Relaxed structures from a DFT study of a free-standing (010) film of 6 cation layers cut from polar orthorhombic (Pca21) Hf0.5Zr0.5O2; polar axis c, Hf and Zr in alternate planes, 2×1 cell, bare, doped with 1 Sr for Hf and 1 O vacancy per 53 Å² cell

They can include metastable forms, forms that only their symmetry keeps from distorting, and reference structures, such as a clean host or a free molecule. Many lattices were held, and may come from another functional. Learned potentials proposed many of the starting structures, and made any amorphous part.

A film (11 Hf, 47 O, 1 Sr and 12 Zr atoms), relaxed in r2SCAN+rVV10:
71
Lattice="10.1229 0 0 -0.0189 5.2481 0 0 0 29.1" pbc="T T F"
O 5.004 4.369 6.999
O 2.142 4.47 6.993
O 10.054 1.393 7.183
O 7.229 1.452 7.3
Zr 3.486 3.473 7.955
Hf 6.235 0.038 8.23
Hf 1.166 0.331 8.286
Zr 8.748 2.228 8.356
O 2.322 1.954 8.871
O -0.004 3.907 9.13
O 7.508 3.884 9.088
O 5.026 1.164 9.444
O 4.949 3.766 9.462
O 2.531 4.55 9.564
O 7.565 1.147 9.794
O 10.089 1.302 9.836
Hf 6.251 2.618 10.534
Hf 1.318 2.88 10.552
Zr 8.804 4.945 10.625
Zr 4.103 5.148 10.841
O 8.125 3.157 11.525
O 3.106 3.205 11.592
O 5.744 4.273 11.74
O 0.473 4.446 11.657
O 5.429 1.568 12.092
O 2.981 0.608 12.341
O 0.645 1.905 12.349
O 8.197 0.578 12.392
Hf 1.232 0.118 13.32
Zr 3.732 2.388 13.316
Zr 8.901 2.385 13.252
Hf 6.374 0.074 13.377
O 7.583 3.897 14.238
O 0.001 3.798 14.346
O 5.04 3.759 14.276
O 2.507 3.984 14.33
O 5.06 1.16 14.594
O 0.014 1.158 14.724
O 2.537 1.324 14.737
O 7.576 1.31 14.692
Hf 1.286 2.743 15.639
Hf 6.283 2.722 15.638
Zr 8.813 4.99 15.649
Zr 3.831 5.052 15.74
O 5.754 4.546 16.547
O 8.076 3.185 16.581
O 3.082 3.241 16.656
O 0.409 4.258 16.878
O 5.416 1.787 17.233
O 0.712 1.725 17.34
O 8.259 0.496 17.418
O 3.06 0.509 17.502
Zr 9.164 2.642 18.188
Hf 6.426 0.308 18.275
Zr 3.626 2.333 18.378
Hf 1.14 0.101 18.57
O 5.014 3.915 18.975
O 7.42 2.033 19.115
O 2.408 3.816 19.441
O 9.82 4.087 19.468
O 10.006 1.383 19.703
O 5.099 1.282 19.791
O 2.482 1.183 19.908
O 7.149 4.592 20.125
Zr 3.898 4.921 20.31
Hf 6.319 2.818 20.651
Zr 8.752 0.364 20.922
Sr 0.949 2.88 21.286
O 4.678 3.698 21.63
O 7.676 1.915 21.763
O 10.044 4.952 22.107

A film (11 Hf, 47 O, 1 Sr and 12 Zr atoms), relaxed in r2SCAN+rVV10:
71
Lattice="10.1229 0 0 -0.0189 5.2481 0 0 0 29.1" pbc="T T F"
O 2.075 4.539 7.006
O 4.935 4.451 7.027
O 9.978 1.461 7.19
O 7.149 1.53 7.319
Zr 3.418 3.548 7.974
Hf 6.164 0.118 8.261
Hf 1.093 0.403 8.292
Zr 8.676 2.306 8.364
O 2.253 2.024 8.878
O 7.437 3.963 9.114
O 10.048 3.978 9.131
O 4.958 1.232 9.49
O 4.883 3.834 9.49
O 2.462 4.622 9.58
O 7.496 1.23 9.81
O 10.016 1.377 9.836
Hf 6.181 2.692 10.567
Hf 1.245 2.949 10.56
Zr 8.737 5.025 10.635
Zr 4.025 5.207 10.87
O 8.039 3.242 11.55
O 3.032 3.262 11.614
O 0.414 4.525 11.646
O 5.644 4.329 11.797
O 5.365 1.642 12.14
O 0.563 1.965 12.336
O 8.118 0.64 12.395
O 2.928 0.67 12.385
Hf 1.145 0.201 13.323
Zr 3.682 2.46 13.34
Zr 8.825 2.472 13.269
Hf 6.317 0.158 13.406
O 10.042 3.885 14.292
O 2.439 4.034 14.32
O 7.501 4.01 14.319
O 4.993 3.804 14.361
O 5.026 1.23 14.698
O 10.053 1.251 14.713
O 7.512 1.429 14.659
O 2.462 1.416 14.751
Hf 1.165 2.823 15.646
Zr 3.744 5.072 15.662
Zr 8.734 5.079 15.692
Hf 6.29 2.77 15.754
O 8.151 3.255 16.601
O 0.377 4.523 16.68
O 5.555 4.558 16.695
O 2.873 3.489 16.82
O 7.898 0.748 17.313
O 3.154 0.791 17.377
O 0.58 1.956 17.373
O 5.521 2.007 17.481
Hf 1.443 5.23 18.224
Zr 8.891 2.291 18.306
Hf 6.121 0.24 18.415
Zr 3.597 2.478 18.56
O 7.469 3.933 19.037
O 9.917 0.595 19.221
O 2.114 3.743 19.431
O 4.877 4.013 19.457
O 2.341 1.204 19.726
O 7.551 1.31 19.83
O 4.959 1.38 19.903
O 9.626 3.268 20.197
Zr 6.359 2.909 20.351
Zr 8.778 5.037 20.763
Hf 1.094 2.238 20.907
Sr 3.402 4.963 21.298
O 7.114 4.12 21.701
O 0.04 0.744 21.83
O 2.4 2.917 22.094

A film (11 Hf, 47 O, 1 Sr and 12 Zr atoms), relaxed in r2SCAN+rVV10:
71
Lattice="10.1229 0 0 -0.0189 5.2481 0 0 0 28.9" pbc="T T F"
O 4.979 4.344 6.994
O 2.115 4.426 6.976
O 10.024 1.35 7.168
O 7.198 1.419 7.299
Zr 3.463 3.436 7.939
Hf 6.212 0.001 8.231
Hf 1.139 0.29 8.267
Zr 8.725 2.193 8.345
O 2.3 1.912 8.847
O 7.487 3.849 9.088
O 10.095 3.865 9.113
O 5.006 1.118 9.454
O 4.929 3.716 9.452
O 2.509 4.507 9.547
O 7.546 1.115 9.791
O 10.067 1.261 9.817
Hf 6.229 2.579 10.535
Hf 1.298 2.836 10.533
Zr 8.784 4.91 10.615
Zr 4.078 5.094 10.833
O 8.097 3.122 11.527
O 3.093 3.149 11.57
O 0.456 4.402 11.632
O 5.732 4.246 11.731
O 5.419 1.536 12.11
O 2.96 0.56 12.327
O 0.614 1.858 12.321
O 8.186 0.527 12.392
Zr 8.887 2.36 13.243
Hf 1.195 0.084 13.304
Zr 3.707 2.341 13.304
Hf 6.364 0.042 13.376
O 5.038 3.715 14.25
O 10.099 3.755 14.318
O 2.473 3.921 14.269
O 7.567 3.88 14.291
O 5.049 1.123 14.633
O 10.111 1.145 14.713
O 2.487 1.277 14.693
O 7.569 1.298 14.675
Hf 6.3 2.686 15.639
Zr 3.767 4.964 15.645
Hf 1.238 2.698 15.653
Zr 8.819 4.978 15.668
O 3.132 3.144 16.548
O 5.656 4.452 16.579
O 8.091 3.2 16.68
O 0.542 4.437 16.687
O 5.591 1.759 17.329
O 3.028 0.523 17.371
O 8.205 0.567 17.37
O 0.583 1.873 17.43
Zr 3.804 2.268 18.248
Hf 6.366 0.04 18.352
Hf 1.139 0.129 18.379
Zr 8.791 2.431 18.429
O 2.475 3.796 19.092
O 4.949 3.823 19.145
O 7.484 3.915 19.447
O 10.07 3.92 19.429
O 7.473 1.352 19.528
O 2.531 1.257 19.779
O 5.043 1.123 19.86
O 10.101 1.269 19.851
Hf 1.299 2.79 20.364
Zr 3.781 4.802 20.571
Zr 6.346 2.709 20.702
Sr 8.582 0.06 21.253
O 2.165 3.98 21.655
O 5.184 4.086 21.719
O 7.78 2.435 21.924

A film (11 Hf, 47 O, 1 Sr and 12 Zr atoms), relaxed in r2SCAN+rVV10:
71
Lattice="10.1229 0 0 -0.0189 5.2481 0 0 0 29.2" pbc="T T F"
O 4.934 4.345 7.025
O 2.083 4.436 7.012
O 9.969 1.358 7.188
O 7.143 1.442 7.302
Zr 3.428 3.459 7.99
Hf 6.15 0.04 8.252
Hf 1.088 0.298 8.282
Zr 8.66 2.21 8.354
O 2.25 1.925 8.852
O 7.434 3.881 9.061
O 10.055 3.876 9.13
O 4.932 1.155 9.475
O 4.882 3.77 9.505
O 2.454 4.53 9.609
O 7.47 1.138 9.8
O 10.011 1.263 9.828
Hf 1.284 2.838 10.522
Hf 6.149 2.604 10.578
Zr 8.714 4.926 10.59
Zr 4.064 5.126 10.915
O 8.013 3.127 11.462
O 3.047 3.125 11.618
O 0.331 4.287 11.716
O 5.707 4.273 11.812
O 5.303 1.54 12.111
O 0.645 1.776 12.264
O 8.199 0.485 12.391
O 2.941 0.485 12.451
Zr 8.959 2.44 13.093
Hf 1.117 0.041 13.314
Hf 6.389 0.163 13.446
Zr 3.677 2.339 13.369
O 7.338 1.9 14.216
O 4.972 3.704 14.338
O 2.357 3.842 14.342
O 9.972 3.772 14.421
O 9.96 1.143 14.589
O 2.384 1.273 14.74
O 5.015 1.108 14.768
O 7.421 4.368 14.805
Zr 3.688 4.948 15.577
Hf 1.069 2.618 15.688
Hf 6.393 2.753 15.857
Zr 8.921 5.175 15.968
O 7.686 1.268 16.78
O 2.556 3.49 16.924
O 5.095 4.193 16.852
O 0.127 3.997 16.988
O 0.343 1.274 17.111
O 3.115 0.808 17.256
O 7.583 3.951 17.286
O 5.452 1.746 17.511
Hf 6.341 0.031 18.126
Zr 1.505 5.162 18.172
Zr 3.781 2.489 18.38
Sr 8.991 2.614 18.613
O 2.05 1.644 19.386
O 5.398 3.898 19.479
O 2.856 4.076 19.458
O 7.476 0.999 19.585
O 0.251 4.419 19.773
O 4.665 1.383 20.248
Hf 1.35 3.032 20.711
O 7.916 3.668 20.729
Hf 6.316 2.515 21.017
Zr 4.084 4.772 21.003
Zr 8.567 0.284 21.12
O 10.024 1.72 21.13
O 2.447 4.053 21.973
O 5.273 3.732 22.131
O 7.201 1.156 22.188

A film (11 Hf, 47 O, 1 Sr and 12 Zr atoms), relaxed in r2SCAN+rVV10:
71
Lattice="10.1229 0 0 -0.0189 5.2481 0 0 0 29.2" pbc="T T F"
O 4.936 4.401 6.992
O 2.075 4.5 6.987
O 9.984 1.414 7.18
O 7.159 1.484 7.299
Zr 3.419 3.5 7.944
Hf 6.169 0.065 8.226
Hf 1.099 0.358 8.283
Zr 8.682 2.256 8.353
O 2.257 1.98 8.861
O 7.442 3.911 9.083
O 10.054 3.934 9.127
O 4.963 1.184 9.445
O 4.882 3.785 9.45
O 2.463 4.572 9.561
O 7.504 1.174 9.787
O 10.031 1.331 9.839
Hf 6.19 2.645 10.525
Hf 1.252 2.903 10.551
Zr 8.741 4.972 10.622
Zr 4.035 5.164 10.833
O 8.068 3.186 11.523
O 3.058 3.195 11.565
O 5.695 4.31 11.713
O 0.412 4.468 11.657
O 5.363 1.599 12.088
O 2.915 0.592 12.353
O 8.152 0.621 12.384
O 0.59 1.935 12.369
Hf 1.127 0.146 13.336
Hf 6.335 0.107 13.348
Zr 3.663 2.377 13.293
Zr 8.841 2.44 13.275
O 4.978 3.774 14.241
O 7.504 3.93 14.2
O 2.414 3.942 14.271
O 10.035 3.866 14.374
O 5.013 1.17 14.606
O 2.466 1.295 14.73
O 7.522 1.33 14.681
O 10.073 1.223 14.777
Hf 1.226 2.738 15.636
Hf 6.269 2.736 15.64
Zr 3.766 4.995 15.588
Zr 8.691 5.024 15.734
O 7.977 3.309 16.53
O 3.124 3.219 16.569
O 5.602 4.522 16.556
O 0.377 4.34 16.879
O 1.049 1.819 17.406
O 5.576 1.884 17.362
O 3.272 0.45 17.483
O 8.053 0.613 17.481
Zr 1.383 0.071 18.323
Hf 6.272 0.1 18.262
Zr 3.678 2.31 18.3
Sr 9.037 2.71 18.486
O 4.905 3.81 19.178
O 2.366 3.707 19.333
O 0.091 0.978 19.631
O 7.419 4.265 19.674
O 5.207 1.178 19.782
O 2.647 1.175 19.995
Hf 6.255 2.86 20.521
O 9.981 3.693 20.609
Zr 3.744 4.736 20.694
O 7.759 1.629 20.904
Hf 1.344 2.475 21.034
Zr 9.175 0.232 21.109
O 5.3 3.97 21.773
O 2.557 3.738 21.921
O 0.353 1.202 22.213

A film (11 Hf, 47 O, 1 Sr and 12 Zr atoms), relaxed in r2SCAN+rVV10:
71
Lattice="10.1229 0 0 -0.0189 5.2481 0 0 0 29.2" pbc="T T F"
O 2.217 4.329 6.991
O 10.107 1.303 7.123
O 5.086 4.171 7.066
O 7.273 1.314 7.248
Zr 3.541 3.377 8.026
Hf 1.206 0.227 8.229
Hf 6.261 5.193 8.247
Zr 8.77 2.132 8.276
O 2.326 1.869 8.843
O 0.044 3.81 9.087
O 7.575 3.79 9.068
O 5.016 1.061 9.406
O 2.585 4.502 9.54
O 5.077 3.696 9.615
O 7.582 1.065 9.747
O 10.086 1.195 9.756
Hf 1.3 2.772 10.492
Hf 6.286 2.424 10.593
Zr 8.829 4.864 10.594
Zr 4.117 4.996 10.92
O 3.032 3.17 11.535
O 8.009 3.127 11.561
O 0.449 4.33 11.648
O 5.478 1.158 11.954
O 0.602 1.78 12.231
O 8.155 0.484 12.311
O 2.961 0.689 12.26
O 5.376 3.787 12.279
Zr 8.989 2.331 13.218
Zr 3.824 2.39 13.218
Hf 1.285 0.042 13.278
Hf 6.406 5.176 13.461
O 2.757 4.001 14.191
O 7.786 3.817 14.324
O 5.132 1.264 14.45
O 0.184 3.72 14.351
O 7.627 1.269 14.528
O 0.045 1.074 14.607
O 2.565 1.331 14.676
O 5.429 4.069 15.16
Hf 1.418 2.725 15.71
Zr 8.883 5.035 15.683
Hf 6.567 2.448 15.834
Zr 3.799 5.227 15.777
O 3.072 3.393 16.643
O 8.056 1.189 16.92
O 0.23 4.201 16.91
O 7.687 3.74 17
O 5.234 1.581 17.051
O 0.572 1.667 17.199
O 2.895 0.636 17.43
Zr 9.085 2.593 18.205
Hf 1.141 0.05 18.515
Zr 3.732 2.313 18.509
Sr 6.575 0.134 18.562
O 2.441 3.806 19.2
O 4.954 3.808 19.266
O 9.873 1.146 19.495
O 10.041 3.835 19.529
O 7.603 2.082 19.59
O 2.313 1.279 19.868
O 4.866 1.345 20.045
O 7.46 4.521 20.723
Zr 3.652 4.885 20.678
Hf 1.11 2.74 20.781
Hf 6.156 2.968 20.941
Zr 8.492 0.935 21.217
O 2.047 4.173 21.691
O 4.833 4.04 21.933
O 10.1 1.804 22.043
O 7.099 1.824 22.209

A film (11 Hf, 47 O, 1 Sr and 12 Zr atoms), relaxed in r2SCAN+rVV10:
71
Lattice="10.1229 0 0 -0.0189 5.2481 0 0 0 29" pbc="T T F"
O 2.19 4.183 7.012
O 0.15 1.386 7.111
O 7.443 1.456 7.148
O 5.049 4.426 7.409
Zr 3.566 3.368 8.1
Hf 1.245 0.197 8.215
Zr 8.915 2.297 8.212
Hf 6.38 0.318 8.315
O 7.626 4.011 8.934
O 2.479 1.721 8.997
O 5.117 1.89 9.031
O 0.088 3.897 9.034
O 2.718 4.48 9.563
O 0.038 1.306 9.706
O 7.661 1.343 9.697
O 5.469 4.702 10.321
Hf 6.415 2.875 10.426
Zr 3.835 0.787 10.552
Hf 1.261 2.811 10.625
Zr 8.903 5.057 10.602
O 3.106 2.627 11.35
O 7.989 3.416 11.586
O 0.56 4.461 11.555
O 5.407 1.936 11.848
O 8.406 0.753 12.209
O 0.73 1.869 12.322
O 3.206 0.29 12.351
Sr 6.235 5.155 12.99
Hf 1.24 0.054 13.342
Zr 3.714 2.297 13.382
Zr 8.826 2.345 13.403
O 2.462 3.843 14.224
O 4.958 3.603 14.305
O -0.007 3.794 14.286
O 7.588 3.754 14.324
O 4.958 1.141 14.624
O 10.085 1.124 14.664
O 2.451 1.194 14.66
O 7.578 1.241 14.701
Hf 6.242 2.606 15.631
Hf 1.265 2.661 15.609
Zr 3.863 4.937 15.704
Zr 8.692 4.931 15.651
O 3.06 3.109 16.558
O 5.643 4.429 16.624
O 7.955 3.186 16.71
O 0.317 4.13 16.829
O 0.641 1.574 17.211
O 5.499 1.713 17.325
O 3.023 0.45 17.406
O 8.129 0.508 17.386
Zr 9.113 2.42 18.136
Zr 3.712 2.228 18.329
Hf 6.351 0.15 18.429
Hf 1.144 5.158 18.412
O 4.982 3.823 19.137
O 2.46 3.69 19.156
O 7.56 1.817 19.427
O 9.985 1.035 19.507
O 10.046 3.693 19.494
O 5.022 1.18 19.844
O 2.418 1.173 19.852
O 7.335 4.471 20.115
Zr 3.636 4.76 20.604
Hf 1.123 2.573 20.716
Hf 6.171 2.85 20.696
Zr 8.517 0.752 21.025
O 2.103 3.997 21.648
O 4.927 3.911 21.788
O 7.163 1.735 21.988
O 10.028 1.681 21.96

A film (11 Hf, 47 O, 1 Sr and 12 Zr atoms), relaxed in r2SCAN+rVV10:
71
Lattice="10.1229 0 0 -0.0189 5.2481 0 0 0 29" pbc="T T F"
O 7.409 0.925 7.014
O 0.151 0.953 7.086
O 5.361 3.663 7.05
O 2.656 4.203 7.467
Zr 8.828 1.9 8.055
Zr 3.923 2.892 8.11
Hf 6.327 5.011 8.152
Hf 1.177 5.132 8.365
O 0.099 3.439 8.781
O 7.507 3.545 8.953
O 5.048 1.229 9.055
O 2.411 1.528 9.131
O 7.504 1.006 9.556
O 9.953 0.964 9.602
O 4.827 3.887 9.649
O 2.026 4.377 10.358
Hf 0.956 2.535 10.534
Hf 6.377 2.505 10.464
Zr 3.743 0.323 10.589
Zr 8.659 0.042 10.992
O 6.889 4.164 11.53
O 9.738 3.713 11.669
O 5.038 1.616 11.754
O 2.478 1.859 11.792
O 9.969 1.281 11.991
O 7.479 1.419 12.074
O 4.163 4.521 12.271
Sr 1.407 5.13 13
Hf 6.143 5.228 13.184
Zr 3.814 2.489 13.353
Zr 8.935 2.371 13.451
O 7.663 4.016 14.091
O 5.21 3.715 14.35
O 0.051 3.673 14.441
O 2.666 3.829 14.427
O 5.085 1.18 14.486
O 7.565 1.248 14.627
O 10.117 1.178 14.696
O 2.653 1.263 14.653
Hf 1.4 2.606 15.61
Zr 8.86 4.996 15.615
Hf 6.354 2.66 15.705
Zr 3.884 4.987 15.762
O 8.118 3.173 16.553
O 3.187 3.181 16.679
O 5.762 4.482 16.653
O 0.401 4.124 16.919
O 0.748 1.583 17.248
O 5.56 1.75 17.3
O 8.224 0.535 17.361
O 3.103 0.501 17.459
Zr 9.242 2.486 18.114
Hf 6.448 0.207 18.432
Zr 3.788 2.285 18.397
Hf 1.221 5.182 18.453
O 2.54 3.736 19.231
O 5.065 3.88 19.155
O 7.651 1.891 19.389
O 10.067 1.109 19.509
O -0.005 3.742 19.555
O 2.507 1.219 19.92
O 5.129 1.236 19.855
O 7.428 4.536 20.099
Hf 6.274 2.912 20.69
Zr 3.726 4.811 20.656
Hf 1.215 2.623 20.769
Zr 8.616 0.806 21.011
O 2.217 4.022 21.716
O 5.05 3.972 21.806
O 0.011 1.675 21.986
O 7.279 1.807 21.976
